Relaxed structures from a DFT study of the reaction O-H* + B(NMe2)3 → O-B(NMe2)2* + HNMe2 (first ligand exchange) on hydroxylated α-Al2O3(0001), with 15.3 bridging OH per nm²

They can include metastable forms, forms that only their symmetry keeps from distorting, and reference structures, such as a clean host or a free molecule. Many lattices were held, and may come from another functional. Learned potentials proposed many of the starting structures, and made any amorphous part.

A slab (49 Al, 1 B, 6 C, 39 H, 3 N and 84 O atoms), relaxed in r2SCAN+rVV10 with the first 35 atoms held:
182
Lattice="12.5758 0 0 -6.2879 10.891 0 0 0 25" pbc="T T F"
Al 0.001 0 6
Al 8.085 1.556 6
Al 3.594 3.112 6
Al -0.897 4.668 6
Al 7.187 6.224 6
Al 2.696 7.78 6
Al -1.796 9.335 6
O 11.002 0.59 6.137
O 1.299 1.069 6.137
O 3.871 1.453 6.137
O 6.511 2.146 6.137
O 9.383 2.625 6.137
O -0.621 3.009 6.137
O 2.019 3.702 6.137
O 4.892 4.181 6.137
O 7.464 4.565 6.137
O -2.472 5.258 6.137
O 0.401 5.737 6.137
O 2.972 6.121 6.137
O 5.612 6.814 6.137
O -4.091 7.293 6.137
O -1.519 7.677 6.137
O 1.121 8.369 6.137
O 3.994 8.848 6.137
O 6.565 9.233 6.137
O -3.37 9.925 6.137
O -0.498 10.404 6.137
O 2.074 10.789 6.137
Al 5.391 1.038 7.002
Al 0.899 2.594 7.002
Al 8.984 4.149 7.002
Al 4.492 5.705 7.002
Al 0.001 7.261 7.002
Al -4.491 8.817 7.002
Al 3.594 10.373 7.002
Al 2.696 0.518 7.278
Al 10.78 2.074 7.278
Al 6.289 3.631 7.278
Al 1.796 5.188 7.278
Al -2.693 6.743 7.278
Al 5.391 8.298 7.278
Al 0.897 9.855 7.278
O 4.273 0.07 8.28
O 6.786 0.561 8.275
O 9.601 0.932 8.277
O -0.213 1.619 8.28
O 2.295 2.116 8.28
O 5.104 2.489 8.278
O 7.872 3.177 8.278
O 10.384 3.668 8.277
O 0.614 4.043 8.28
O 3.374 4.737 8.28
O 5.889 5.226 8.275
O 8.703 5.598 8.276
O -1.113 6.289 8.278
O 1.396 6.783 8.276
O 4.208 7.154 8.276
O 6.973 7.842 8.28
O -3.092 8.337 8.277
O -0.286 8.712 8.276
O 2.479 9.403 8.275
O 4.993 9.893 8.272
O -4.772 10.266 8.278
Al 3.593 3.116 9.147
Al 7.191 6.217 9.148
Al 2.693 7.782 9.145
Al -6.285 10.884 9.146
Al 8.086 1.554 9.151
Al -0.898 4.669 9.152
Al -1.795 9.337 9.157
Al 5.385 1.044 9.608
Al 0.9 2.591 9.606
Al 8.986 4.143 9.607
Al 4.486 5.712 9.605
Al -0.002 7.266 9.605
Al -4.486 8.809 9.608
Al 3.59 10.373 9.603
O 8.361 0.133 10.448
O 3.817 8.742 10.447
O 11.191 0.462 10.463
O 1.112 0.958 10.469
O 3.86 1.69 10.467
O 6.696 2.041 10.459
O 9.202 2.516 10.467
O -0.617 3.21 10.467
O 2.195 3.601 10.473
O 4.705 4.079 10.453
O 7.467 4.785 10.453
O -2.28 5.127 10.464
O 0.206 5.633 10.466
O 2.964 6.359 10.459
O 5.799 6.695 10.466
O 8.307 7.179 10.464
O -1.516 7.892 10.465
O 1.301 8.273 10.457
O 6.566 9.443 10.458
O -3.181 9.803 10.464
O -0.694 10.304 10.455
Al 2.703 0.511 11.37
Al 10.784 2.048 11.387
Al 6.292 3.627 11.378
Al 1.787 5.226 11.392
Al -2.676 6.726 11.385
Al 5.391 8.276 11.39
Al 0.895 9.889 11.384
Al 8.07 1.582 11.726
Al 3.577 3.164 11.706
Al -0.906 4.63 11.721
Al 7.179 6.233 11.712
Al 2.687 7.834 11.702
Al -1.794 9.347 11.734
Al 6.265 10.865 11.71
O -4.752 10.44 12.549
O 4.055 0.005 12.603
O 6.911 0.48 12.566
H 4.824 0.602 12.64
O 9.611 1.081 12.557
O -0.428 1.479 12.643
O 2.396 2.064 12.619
O 5.096 2.671 12.565
O 7.664 3.103 12.624
O -2.023 3.509 12.613
H 8.41 3.728 12.645
O 0.643 4.348 12.632
O 3.173 4.697 12.595
O 6.048 5.103 12.588
H 3.919 5.324 12.615
O 8.717 5.755 12.561
O -1.336 6.147 12.629
O 1.491 6.759 12.586
O 4.2 7.332 12.568
O 6.777 7.75 12.624
O -2.912 8.206 12.617
H 7.536 8.359 12.635
O -0.252 9.007 12.627
O 2.284 9.353 12.583
O 5.154 9.745 12.611
H 3.019 9.988 12.625
H 0.409 1.96 12.657
H -0.491 6.614 12.68
H 0.18 8.164 12.809
H 1.081 3.53 12.892
H 7.129 0.105 13.423
H 2.786 1.767 13.448
H 6.436 4.808 13.416
H -2.506 7.946 13.449
H 5.554 9.438 13.43
H 9.77 1.321 13.471
H 5.273 2.921 13.473
H -1.634 3.256 13.455
H 8.887 6.018 13.467
H 1.778 6.46 13.461
H 4.279 7.617 13.485
H -4.549 10.596 13.471
H 5.645 6.429 14.743
H 4.074 5.618 14.77
H 0.074 6.004 14.823
H 3.789 9.889 14.921
H 0.271 7.759 15.01
H 2.278 10.79 15.005
C 4.781 6.187 15.374
C 0.407 6.796 15.505
H 1.963 4.504 15.582
C 2.984 10.184 15.594
N 1.803 6.599 15.859
N 4.179 7.412 15.867
H 5.931 8.605 15.911
B 2.759 7.672 15.958
N 2.314 9.028 16.139
H 5.14 5.547 16.198
H 0.347 9.818 16.27
C 2.031 5.262 16.376
H -0.251 6.76 16.388
H 3.394 10.839 16.381
C 5.151 8.215 16.583
H 3.01 5.189 16.847
C 1.141 9.388 16.902
H 1.276 5.016 17.136
H 4.669 9.052 17.084
H 5.663 7.61 17.347
H 0.736 8.519 17.419
H 1.397 10.141 17.662

A slab (49 Al, 1 B, 6 C, 39 H, 3 N and 84 O atoms), relaxed in r2SCAN+rVV10 with the first 35 atoms held:
182
Lattice="12.5758 0 0 -6.2879 10.891 0 0 0 25" pbc="T T F"
Al 0.001 0 6
Al 8.085 1.556 6
Al 3.594 3.112 6
Al -0.897 4.668 6
Al 7.187 6.224 6
Al 2.696 7.78 6
Al -1.796 9.335 6
O 11.002 0.59 6.137
O 1.299 1.069 6.137
O 3.871 1.453 6.137
O 6.511 2.146 6.137
O 9.383 2.625 6.137
O -0.621 3.009 6.137
O 2.019 3.702 6.137
O 4.892 4.181 6.137
O 7.464 4.565 6.137
O -2.472 5.258 6.137
O 0.401 5.737 6.137
O 2.972 6.121 6.137
O 5.612 6.814 6.137
O -4.091 7.293 6.137
O -1.519 7.677 6.137
O 1.121 8.369 6.137
O 3.994 8.848 6.137
O 6.565 9.233 6.137
O -3.37 9.925 6.137
O -0.498 10.404 6.137
O 2.074 10.789 6.137
Al 5.391 1.038 7.002
Al 0.899 2.594 7.002
Al 8.984 4.149 7.002
Al 4.492 5.705 7.002
Al 0.001 7.261 7.002
Al -4.491 8.817 7.002
Al 3.594 10.373 7.002
Al 2.697 0.517 7.276
Al 10.779 2.075 7.277
Al 6.29 3.63 7.278
Al 1.796 5.191 7.28
Al -2.693 6.743 7.279
Al 5.39 8.298 7.28
Al 0.898 9.854 7.28
O 4.274 0.067 8.277
O 6.787 0.56 8.274
O 9.599 0.932 8.276
O -0.214 1.625 8.277
O 2.296 2.117 8.275
O 5.104 2.487 8.274
O 7.871 3.177 8.277
O 10.385 3.668 8.274
O 0.616 4.047 8.28
O 3.374 4.741 8.284
O 5.889 5.227 8.271
O 8.703 5.597 8.274
O -1.106 6.287 8.28
O 1.403 6.783 8.284
O 4.203 7.152 8.288
O 6.97 7.844 8.276
O -3.094 8.339 8.27
O -0.278 8.711 8.277
O 2.478 9.403 8.279
O 4.992 9.895 8.271
O -4.774 10.268 8.274
Al 0 -0.001 9.139
Al 3.594 3.115 9.138
Al -0.896 4.667 9.148
Al 7.188 6.217 9.144
Al 8.085 1.553 9.153
Al 2.692 7.788 9.165
Al -1.793 9.332 9.154
Al 5.39 1.035 9.605
Al 0.903 2.598 9.601
Al 8.987 4.145 9.604
Al 4.483 5.71 9.61
Al 0.006 7.268 9.616
Al -4.488 8.813 9.6
Al 3.585 10.375 9.606
O 4.715 4.07 10.442
O -1.532 7.894 10.436
O 6.566 9.454 10.447
O 8.357 0.125 10.459
O 11.187 0.476 10.458
O 1.108 0.964 10.461
O 3.86 1.677 10.458
O 6.697 2.036 10.458
O 9.201 2.518 10.461
O -0.609 3.227 10.463
O 2.198 3.593 10.467
O 7.468 4.787 10.455
O -2.272 5.134 10.453
O 0.24 5.649 10.499
O 2.964 6.356 10.51
O 5.8 6.695 10.459
O 8.3 7.18 10.451
O 1.318 8.253 10.479
O 3.814 8.748 10.454
O -3.188 9.809 10.458
O -0.693 10.301 10.455
Al 2.691 0.507 11.363
Al 10.784 2.07 11.379
Al 6.298 3.625 11.375
Al 1.819 5.209 11.442
Al -2.687 6.734 11.362
Al 5.402 8.294 11.367
Al 0.887 9.859 11.404
Al 8.068 1.574 11.725
Al 3.59 3.122 11.681
Al -0.886 4.666 11.712
Al 7.173 6.239 11.71
Al 2.688 7.818 11.749
Al -1.808 9.358 11.73
Al 6.257 10.884 11.701
H -0.574 6.837 12.55
O 4.257 7.356 12.545
O -0.274 8.939 12.528
O -4.767 10.448 12.546
O 4.036 0.011 12.608
O 6.924 0.469 12.586
H 4.811 0.601 12.646
O 9.616 1.104 12.561
O -0.43 1.502 12.632
H 0.411 1.977 12.64
O 2.388 2.056 12.605
O 5.11 2.651 12.554
O 7.668 3.104 12.618
O -2.016 3.548 12.595
H 8.416 3.727 12.636
O 0.649 4.352 12.649
O 3.197 4.632 12.563
O 6.045 5.107 12.597
H 3.947 5.247 12.57
O 8.716 5.761 12.557
O -1.31 6.204 12.578
O 6.788 7.766 12.609
O -2.939 8.215 12.595
H 7.556 8.364 12.62
O 2.296 9.357 12.613
O 5.154 9.766 12.604
H 3.033 9.992 12.622
H 1.092 3.528 12.885
O 1.674 6.742 12.852
H 7.194 0.136 13.445
H 2.766 1.76 13.44
H -1.665 3.264 13.444
H 6.445 4.813 13.421
H 4.392 7.675 13.438
H -2.551 7.951 13.434
H 0.052 8.553 13.401
H 5.575 9.48 13.42
H 9.774 1.345 13.475
H 5.272 2.915 13.46
H 8.868 6.059 13.455
H -4.569 10.626 13.465
H 4.24 5.912 14.203
B 1.573 6.868 14.222
H -0.23 4.43 14.625
H -1.153 6.56 14.789
N 0.521 7.836 14.76
H 0.582 2.126 15.149
C 3.742 5.7 15.137
H 2.019 9.267 15.112
N 2.421 6.302 15.226
H -1.486 8.273 15.161
H 1.725 3.486 15.334
H 3.699 4.608 15.259
C -0.773 7.443 15.299
H 10.758 2.577 15.365
H 0.359 9.827 15.396
C 1.046 8.974 15.509
N -0.263 4.052 15.569
H -2.344 4.261 15.639
C 0.788 3.061 15.704
C -1.573 3.526 15.887
H 4.359 6.097 15.955
H -0.745 7.237 16.381
C 2.017 6.277 16.625
H 1.14 8.774 16.586
H 0.921 2.799 16.76
H 0.969 6.523 16.751
H -1.64 3.313 16.96
H 2.157 5.265 17.025
H 2.631 6.958 17.232

A slab (49 Al, 1 B, 6 C, 39 H, 3 N and 84 O atoms), relaxed in r2SCAN+rVV10 with the first 35 atoms held:
182
Lattice="12.5758 0 0 -6.2879 10.891 0 0 0 25" pbc="T T F"
Al 0.001 0 6
Al 8.085 1.556 6
Al 3.594 3.112 6
Al -0.897 4.668 6
Al 7.187 6.224 6
Al 2.696 7.78 6
Al -1.796 9.335 6
O 11.002 0.59 6.137
O 1.299 1.069 6.137
O 3.871 1.453 6.137
O 6.511 2.146 6.137
O 9.383 2.625 6.137
O -0.621 3.009 6.137
O 2.019 3.702 6.137
O 4.892 4.181 6.137
O 7.464 4.565 6.137
O -2.472 5.258 6.137
O 0.401 5.737 6.137
O 2.972 6.121 6.137
O 5.612 6.814 6.137
O -4.091 7.293 6.137
O -1.519 7.677 6.137
O 1.121 8.369 6.137
O 3.994 8.848 6.137
O 6.565 9.233 6.137
O -3.37 9.925 6.137
O -0.498 10.404 6.137
O 2.074 10.789 6.137
Al 5.391 1.038 7.002
Al 0.899 2.594 7.002
Al 8.984 4.149 7.002
Al 4.492 5.705 7.002
Al 0.001 7.261 7.002
Al -4.491 8.817 7.002
Al 3.594 10.373 7.002
Al 2.696 0.518 7.279
Al 10.78 2.075 7.278
Al 6.289 3.631 7.279
Al 1.796 5.188 7.278
Al -2.693 6.743 7.278
Al 5.391 8.298 7.278
Al 0.897 9.855 7.278
O 4.272 0.071 8.28
O 6.786 0.561 8.274
O 9.601 0.932 8.276
O -0.213 1.62 8.28
O 2.295 2.116 8.28
O 5.104 2.489 8.277
O 7.872 3.177 8.278
O 10.384 3.668 8.276
O 0.615 4.043 8.28
O 3.374 4.737 8.28
O 5.889 5.227 8.275
O 8.703 5.598 8.276
O -1.113 6.289 8.278
O 1.396 6.783 8.276
O 4.208 7.155 8.277
O 6.972 7.843 8.28
O -3.092 8.337 8.277
O -0.286 8.712 8.275
O 2.479 9.403 8.275
O 4.993 9.893 8.272
O -4.773 10.266 8.278
Al 3.593 3.116 9.147
Al 7.191 6.217 9.147
Al 2.693 7.783 9.145
Al -6.285 10.885 9.146
Al 8.086 1.554 9.152
Al -0.898 4.668 9.152
Al -1.796 9.337 9.156
Al 5.385 1.044 9.608
Al 0.9 2.592 9.605
Al 8.986 4.143 9.606
Al 4.486 5.712 9.606
Al -0.003 7.266 9.604
Al -4.487 8.809 9.608
Al 3.59 10.373 9.602
O 8.361 0.133 10.448
O 3.817 8.743 10.448
O 11.191 0.463 10.463
O 1.112 0.958 10.468
O 3.86 1.69 10.467
O 6.695 2.042 10.458
O 9.203 2.516 10.466
O -0.618 3.21 10.466
O 2.194 3.601 10.473
O 4.705 4.08 10.453
O 7.466 4.786 10.453
O -2.28 5.127 10.463
O 0.205 5.633 10.467
O 2.963 6.359 10.46
O 5.798 6.695 10.467
O 8.307 7.18 10.464
O -1.516 7.892 10.465
O 1.301 8.272 10.456
O 6.566 9.443 10.459
O -3.181 9.803 10.464
O -0.694 10.304 10.454
Al 2.703 0.512 11.368
Al 10.784 2.048 11.386
Al 6.292 3.628 11.378
Al 1.787 5.225 11.393
Al -2.676 6.727 11.384
Al 5.39 8.277 11.392
Al 0.895 9.889 11.382
Al 8.069 1.582 11.726
Al 3.577 3.164 11.706
Al -0.907 4.63 11.721
Al 7.178 6.234 11.712
Al 2.687 7.833 11.702
Al -1.794 9.347 11.735
Al 6.265 10.865 11.71
O -4.752 10.439 12.55
O 4.055 0.006 12.604
O 6.91 0.481 12.564
H 4.825 0.603 12.638
O 9.611 1.081 12.555
O -0.427 1.481 12.642
O 2.398 2.062 12.619
O 5.096 2.673 12.567
O 7.665 3.104 12.622
O -2.024 3.509 12.611
H 8.412 3.728 12.643
O 0.642 4.348 12.633
O 3.171 4.697 12.597
O 6.049 5.104 12.59
H 3.917 5.324 12.617
O 8.718 5.755 12.56
O -1.336 6.147 12.627
O 1.489 6.76 12.587
O 4.198 7.333 12.569
O 6.776 7.75 12.625
O -2.911 8.207 12.617
H 7.535 8.36 12.636
O -0.252 9.009 12.627
O 2.283 9.354 12.581
O 5.154 9.747 12.613
H 3.018 9.989 12.621
H 0.409 1.964 12.651
H -0.491 6.614 12.676
H 0.18 8.166 12.81
H 1.08 3.535 12.903
H 7.126 0.106 13.422
H 2.796 1.758 13.442
H 6.442 4.806 13.415
H -2.504 7.946 13.449
H 5.553 9.44 13.433
H 9.771 1.316 13.47
H 5.269 2.932 13.473
H -1.636 3.256 13.454
H 8.887 6.018 13.466
H 1.774 6.461 13.462
H 4.272 7.621 13.487
H -4.553 10.606 13.471
H 5.61 6.406 14.738
H 4.03 5.616 14.781
H 0.053 6.029 14.829
H 3.755 9.915 14.885
H 0.254 7.785 15.002
H 2.246 10.817 14.991
C 4.743 6.189 15.374
C 0.385 6.826 15.506
H 1.922 4.527 15.624
C 2.96 10.21 15.57
N 4.157 7.433 15.84
H 5.924 8.606 15.832
N 1.779 6.629 15.869
B 2.739 7.699 15.947
N 2.297 9.056 16.124
H 5.093 5.563 16.212
H 0.328 9.842 16.257
H 3.382 10.866 16.349
C 1.998 5.298 16.405
H -0.278 6.801 16.385
C 5.147 8.244 16.523
H 2.977 5.223 16.876
C 1.126 9.418 16.89
H 4.681 9.099 17.009
H 1.243 5.07 17.171
H 5.66 7.653 17.297
H 0.724 8.552 17.415
H 1.382 10.177 17.643

A slab (49 Al, 1 B, 6 C, 39 H, 3 N and 84 O atoms), relaxed in r2SCAN+rVV10 with the first 35 atoms held:
182
Lattice="12.5758 0 0 -6.2879 10.891 0 0 0 25" pbc="T T F"
Al 0.001 0 6
Al 8.085 1.556 6
Al 3.594 3.112 6
Al -0.897 4.668 6
Al 7.187 6.224 6
Al 2.696 7.78 6
Al -1.796 9.335 6
O 11.002 0.59 6.137
O 1.299 1.069 6.137
O 3.871 1.453 6.137
O 6.511 2.146 6.137
O 9.383 2.625 6.137
O -0.621 3.009 6.137
O 2.019 3.702 6.137
O 4.892 4.181 6.137
O 7.464 4.565 6.137
O -2.472 5.258 6.137
O 0.401 5.737 6.137
O 2.972 6.121 6.137
O 5.612 6.814 6.137
O -4.091 7.293 6.137
O -1.519 7.677 6.137
O 1.121 8.369 6.137
O 3.994 8.848 6.137
O 6.565 9.233 6.137
O -3.37 9.925 6.137
O -0.498 10.404 6.137
O 2.074 10.789 6.137
Al 5.391 1.038 7.002
Al 0.899 2.594 7.002
Al 8.984 4.149 7.002
Al 4.492 5.705 7.002
Al 0.001 7.261 7.002
Al -4.491 8.817 7.002
Al 3.594 10.373 7.002
Al 2.695 0.519 7.279
Al 10.78 2.075 7.279
Al 6.289 3.631 7.278
Al 1.797 5.187 7.278
Al -2.694 6.742 7.278
Al 5.39 8.299 7.279
Al 0.899 9.854 7.277
O 4.275 0.067 8.278
O 6.787 0.559 8.275
O 9.6 0.932 8.277
O -0.215 1.622 8.28
O 2.296 2.115 8.276
O 5.107 2.488 8.277
O 7.87 3.178 8.278
O 10.381 3.671 8.276
O 0.616 4.043 8.278
O 3.377 4.734 8.278
O 5.889 5.227 8.277
O 8.701 5.6 8.276
O -1.114 6.29 8.28
O 1.398 6.782 8.275
O 4.209 7.155 8.277
O 6.97 7.846 8.28
O -3.094 8.338 8.277
O -0.284 8.711 8.275
O 2.479 9.402 8.277
O 4.992 9.895 8.276
O -4.774 10.267 8.278
Al 8.087 1.554 9.148
Al 3.594 3.111 9.149
Al 7.188 6.222 9.149
Al 2.696 7.779 9.147
Al -1.795 9.334 9.147
Al -0.895 4.666 9.151
Al -6.287 10.889 9.151
Al 5.387 1.039 9.604
Al 0.897 2.595 9.608
Al 8.983 4.15 9.605
Al 4.488 5.707 9.607
Al -0.003 7.259 9.605
Al -4.496 8.818 9.608
Al 3.592 10.373 9.606
O 8.359 0.123 10.455
O 11.187 0.476 10.467
O 1.111 0.964 10.464
O 3.869 1.678 10.459
O 6.696 2.033 10.461
O 9.197 2.52 10.462
O -0.622 3.233 10.461
O 2.205 3.59 10.465
O 4.705 4.075 10.459
O 7.464 4.789 10.455
O -2.287 5.144 10.464
O 0.214 5.63 10.463
O 2.969 6.344 10.457
O 5.794 6.7 10.47
O 8.297 7.187 10.463
O -1.52 7.902 10.461
O 1.302 8.258 10.456
O 3.806 8.744 10.458
O 6.563 9.456 10.464
O -3.187 9.813 10.464
O -0.687 10.3 10.457
Al 2.696 0.519 11.382
Al 10.782 2.073 11.382
Al 6.291 3.627 11.375
Al 1.8 5.187 11.391
Al -2.693 6.74 11.381
Al 5.385 8.295 11.392
Al 0.897 9.851 11.374
Al 12.555 0.018 11.72
Al 8.063 1.575 11.714
Al 3.574 3.133 11.715
Al -0.918 4.687 11.718
Al 7.166 6.242 11.715
Al 2.67 7.797 11.71
Al -1.822 9.356 11.713
O 6.937 0.442 12.601
H 4.824 0.604 12.639
O 9.605 1.097 12.561
O -0.423 1.541 12.625
O 2.452 2 12.608
H 0.33 2.158 12.645
O 5.115 2.654 12.56
O 7.664 3.095 12.622
O -2.041 3.553 12.608
H 8.421 3.708 12.641
O 0.624 4.208 12.565
O 3.174 4.653 12.621
O 6.05 5.099 12.598
H 3.918 5.283 12.631
O 8.708 5.766 12.562
O -1.32 6.211 12.621
O 1.548 6.668 12.593
H -0.564 6.825 12.637
O 4.205 7.343 12.571
O 6.767 7.761 12.628
O -2.942 8.22 12.606
H 7.525 8.373 12.644
O -0.282 8.889 12.57
O 2.264 9.322 12.605
O 5.152 9.776 12.619
H 3.015 9.942 12.627
O -4.765 10.437 12.565
O -2.218 10.878 12.623
H 7.349 0.151 13.42
H 2.864 1.705 13.426
H -1.634 3.261 13.428
H 6.468 4.788 13.406
H -2.532 7.933 13.427
H 5.578 9.458 13.422
H 9.769 1.362 13.466
H 5.283 2.919 13.465
H 0.816 4.463 13.468
H 8.874 6.033 13.466
H 1.897 6.453 13.467
H 4.283 7.64 13.484
H -0.135 9.229 13.454
H -4.602 10.708 13.469
H 5.639 6.427 14.712
H 4.076 5.613 14.787
H 0.099 5.975 14.856
H 3.737 9.926 14.864
H 0.312 7.714 14.976
H 2.236 10.83 15.048
C 4.792 6.195 15.367
C 0.44 6.779 15.521
C 2.966 10.202 15.583
H 2.024 4.491 15.687
N 4.195 7.429 15.849
H 5.937 8.635 15.786
N 1.831 6.599 15.888
B 2.781 7.684 15.955
N 2.315 9.035 16.126
H 5.167 5.575 16.198
H 0.348 9.817 16.322
H -0.229 6.775 16.396
H 3.412 10.838 16.366
C 2.072 5.284 16.451
C 5.186 8.264 16.501
H 3.05 5.237 16.926
C 1.161 9.377 16.923
H 4.718 9.114 16.993
H 1.316 5.053 17.215
H 5.73 7.687 17.264
H 0.77 8.499 17.436
H 1.429 10.119 17.69

A slab (49 Al, 1 B, 6 C, 39 H, 3 N and 84 O atoms), relaxed in r2SCAN+rVV10 with the first 35 atoms held:
182
Lattice="12.5758 0 0 -6.2879 10.891 0 0 0 25" pbc="T T F"
Al 0.001 0 6
Al 8.085 1.556 6
Al 3.594 3.112 6
Al -0.897 4.668 6
Al 7.187 6.224 6
Al 2.696 7.78 6
Al -1.796 9.335 6
O 11.002 0.59 6.137
O 1.299 1.069 6.137
O 3.871 1.453 6.137
O 6.511 2.146 6.137
O 9.383 2.625 6.137
O -0.621 3.009 6.137
O 2.019 3.702 6.137
O 4.892 4.181 6.137
O 7.464 4.565 6.137
O -2.472 5.258 6.137
O 0.401 5.737 6.137
O 2.972 6.121 6.137
O 5.612 6.814 6.137
O -4.091 7.293 6.137
O -1.519 7.677 6.137
O 1.121 8.369 6.137
O 3.994 8.848 6.137
O 6.565 9.233 6.137
O -3.37 9.925 6.137
O -0.498 10.404 6.137
O 2.074 10.789 6.137
Al 5.391 1.038 7.002
Al 0.899 2.594 7.002
Al 8.984 4.149 7.002
Al 4.492 5.705 7.002
Al 0.001 7.261 7.002
Al -4.491 8.817 7.002
Al 3.594 10.373 7.002
Al 2.697 0.519 7.278
Al 10.78 2.074 7.278
Al 6.289 3.631 7.278
Al 1.797 5.186 7.277
Al -2.694 6.743 7.279
Al 5.391 8.298 7.279
Al 0.898 9.856 7.278
O 4.275 0.068 8.276
O 6.788 0.561 8.275
O 9.601 0.932 8.277
O -0.214 1.62 8.279
O 2.296 2.115 8.274
O 5.106 2.49 8.275
O 7.87 3.179 8.279
O 10.381 3.67 8.275
O 0.615 4.044 8.277
O 3.376 4.737 8.28
O 5.888 5.228 8.276
O 8.701 5.599 8.278
O -1.113 6.288 8.277
O 1.397 6.782 8.278
O 4.207 7.155 8.279
O 6.972 7.844 8.28
O -3.091 8.337 8.277
O -0.283 8.71 8.277
O 2.479 9.403 8.277
O 4.993 9.894 8.275
O -4.771 10.265 8.277
Al 3.594 3.111 9.147
Al -0.899 4.666 9.145
Al 2.694 7.783 9.145
Al -6.282 10.886 9.149
Al 8.086 1.556 9.153
Al 7.188 6.221 9.15
Al -1.795 9.338 9.153
Al 5.389 1.042 9.607
Al 0.898 2.588 9.604
Al 8.978 4.148 9.607
Al 4.485 5.708 9.608
Al -0.002 7.264 9.603
Al -4.486 8.814 9.609
Al 3.594 10.376 9.604
O -0.687 10.3 10.45
O 8.364 0.13 10.452
O 11.194 0.471 10.463
O 1.119 0.959 10.463
O 3.87 1.683 10.457
O 6.696 2.041 10.462
O 9.198 2.518 10.462
O -0.624 3.223 10.456
O 2.2 3.589 10.456
O 4.702 4.079 10.46
O 7.461 4.791 10.46
O -2.287 5.139 10.464
O 0.205 5.632 10.468
O 2.96 6.354 10.467
O 5.795 6.701 10.467
O 8.301 7.184 10.466
O -1.517 7.885 10.463
O 1.304 8.266 10.464
O 3.814 8.744 10.454
O 6.57 9.453 10.459
O -3.177 9.802 10.464
Al 2.713 0.51 11.38
Al 10.78 2.055 11.382
Al 6.286 3.632 11.385
Al 1.785 5.188 11.372
Al -2.688 6.733 11.387
Al 5.396 8.297 11.383
Al 0.901 9.887 11.382
Al -0.008 0.014 11.716
Al 8.067 1.586 11.728
Al 3.564 3.14 11.712
Al -0.931 4.645 11.71
Al 7.167 6.243 11.718
Al 2.683 7.819 11.703
Al -1.788 9.337 11.726
O 6.918 0.474 12.572
H 4.849 0.575 12.64
O 9.608 1.084 12.557
O -0.414 1.533 12.623
O 2.455 1.998 12.613
H 0.343 2.146 12.638
O 5.102 2.678 12.567
O 7.661 3.108 12.624
O 10.519 3.524 12.593
H 8.412 3.728 12.642
O 0.628 4.227 12.552
O 3.146 4.68 12.586
O 6.04 5.116 12.607
H 3.897 5.299 12.627
O 8.708 5.765 12.566
O 1.491 6.731 12.615
O 4.204 7.326 12.569
O 6.766 7.764 12.624
O -2.908 8.204 12.615
H 7.517 8.385 12.643
O -0.243 8.994 12.602
O 2.29 9.338 12.603
O 5.155 9.774 12.607
H 3.036 9.963 12.636
O -4.754 10.427 12.561
O -2.209 10.871 12.607
O -1.341 6.144 12.655
H -0.496 6.611 12.703
H 0.183 8.153 12.802
H 7.159 0.105 13.426
H 2.886 1.695 13.418
H -1.676 3.258 13.434
H 6.445 4.822 13.428
H 5.564 9.487 13.429
H 9.776 1.325 13.468
H 5.276 2.924 13.476
H 0.838 4.399 13.474
H 8.868 6.041 13.47
H 1.84 6.471 13.479
H 4.342 7.629 13.468
H -2.508 7.944 13.45
H -4.577 10.683 13.466
H 4.416 5.808 14.856
H 1.353 8.347 14.939
H -0.374 3.18 14.962
H 3.285 4.469 14.971
H -0.941 4.87 14.957
H -0.386 8.589 15.013
C 3.715 5.297 15.531
C -0.473 4.094 15.568
C 0.489 8.289 15.602
H 3.729 8.053 15.856
H 1.826 2.638 15.99
N 0.839 4.516 16.016
B 1.276 5.894 16.048
N 2.68 6.209 15.977
N 0.309 6.951 16.13
H -1.813 6.883 16.154
H -1.148 3.846 16.402
H 4.306 4.908 16.378
H 0.611 9.037 16.403
C 3.246 7.391 16.593
C 1.547 3.445 16.687
C -0.947 6.816 16.833
H 2.48 7.964 17.113
H 2.452 3.819 17.163
H 4.015 7.108 17.327
H -0.996 5.866 17.363
H 0.916 2.996 17.469
H -1.056 7.621 17.575
